formula; space group; system; theory; remark; result
CoAuAgSn2; P3m1; (11-20) surface, 4.3 Å film; DFT-HSE06; -; net magnetization 0.36 μB per atom
Cs2AgCoCl6; P-3m1; -; DFT-HSE06; -; theoretical band gap 2.72 eV
Hf2Ta3; C2/m; -; DFT-PBEsol; -; "density of states within about 0.2 eV of the Fermi energy 1.269 states/eV per atom; arithmetic mean of the Voigt and Reuss shear moduli 41.58 GPa; Young's modulus E in the Hill approximation 114.6 GPa; Poisson's ratio (Voigt–Reuss–Hill average) 0.378; longitudinal sound velocity vl (polycrystalline) 3.675 km s⁻¹; transverse acoustic velocity vT in polycrystalline form 1.627 km s⁻¹"
In4Ga3P2As5; R3m; V_As× defect (site 1 of 5), 42-atom cell, chemical potentials of the pure elements; DFT-HSE06; doubtful: it includes the strain energy of another functional's geometry; E_form 2.74 eV
Pd6S; P-31c; Pd_S× defect, periodic cell with 42 atoms; r2SCAN+SOC; -; density of states within about 0.4 eV of the Fermi energy 0.723 states/eV per atom
(001) α-cristobalite germanium(IV) oxide surface; P41212; 5.4 Å thick layer; DFT-r2SCAN; -; E_surf 1.71 J m⁻²
(100) Ru4Rh5 surface; I4/mmm; 8.0 Å thick layer; optB88-vdW; -; work function φ 4.54 eV
Sn2Ge9Si5; Cm; -; DFT-r2SCAN; -; density of states within about 0.4 eV of the Fermi energy 0.067 states/eV per atom
Nb2VC2; C2/m; (001) surface, 11.0 Å film; optB88-vdW; -; theoretical band gap 0.00 eV
YScSn; P4/nmm; -; DFT-HSE06; doubtful: it includes the strain energy of another functional's geometry; heat of formation -0.79 eV/atom
Y2Pd4InGe3; C222; Ta_Y defect, substitution level 1/6; DFT-PBEsol; -; density of states within about 0.4 eV of the Fermi energy 0.536 states/eV per atom
(100) RbAgGaF6 surface; C2; 5.7 Å thick layer; DFT-PBEsol; -; work function φ 6.98 eV
TiTa3NbC5; Cm; neutral C vacancy (next to 1 Nb and 5 Ta), 30-atom cell, from the pure elements; DFT-r2SCAN; -; E_form 0.66 eV
(001) HfGaAl surface; P4/nmm; 20.9 Å thick layer; DFT (LDA); -; density of states within about 0.2 eV of the Fermi energy 0.495 states/eV per atom
Mg7In; C2/m; -; HSE03; -; density of states within about 0.4 eV of the Fermi energy 0.381 states/eV per atom
pyrochlore Y2V2O7; -; Hf_V defect, substitution level 1/8; DFT-PBEsol; -; "density of states within about 0.4 eV of the Fermi energy 0.368 states/eV per atom; spin polarisation of the electronic states near the Fermi level 96.97 %; total spin moment per cell 7 Bohr magnetons; max. atomic spin moment ms 1.028 Bohr magnetons"